DFT results

At the r2SCAN+rVV10 level, the (001) facet of Pd<sub>4</sub>Se (space group #114) (slab thickness = 8.5 Å) shows a work function φ of 4.8 eV.
At the DFT (PBE) level, the (010) facet of Ca<sub>2</sub>GaSn (space group #38) (slab thickness = 6.8 Å) shows a work function φ of 3.4 eV.
According to DFT-LDA, the (11-20) facet of hexagonal palladium monotelluride (slab thickness = 6.3 Å) has a work function φ of 5.0 eV.
At the r2SCAN+rVV10 level, the (010) facet of Ni<sub>2</sub>GeSi (space group #26) (slab thickness = 16.9 Å) shows a work function φ of 4.4 eV.
According to DFT (PBEsol), v<sub>S</sub><sup>0</sup> in a sheet of tantalum disulphide (TaS<sub>2</sub>) (calculated in a cell of 36 atoms) has a work function φ of 5.7 eV.
At the DFT (r2SCAN) level, the (001) facet of Nb<sub>5</sub>Te<sub>4</sub> (space group #87) (slab thickness = 5.4 Å) shows a work function φ of 4.1 eV.
At the hybrid DFT (HSE06) level, a (110)-cut slab of indium mononitride (InN) (thickness of about 8 Å, with substitution of the outermost In by Ga) (remark: doubtful: this k-mesh is coarse for a metal) shows a work function φ of 5.5 eV.
At the DFT-LDA level, the (100) facet of RuNiGe<sub>2</sub> (space group #4) (slab thickness = 4.8 Å) shows a work function φ of 4.7 eV.